First-principles data

compound; symmetry; system; method; ionisation energy [eV]
Cs2LiAsO4; Cmc2_1; (010) facet; r²SCAN; 4.2
SrZnOS; P6_3mc; (10-10) facet; r²SCAN; 5.2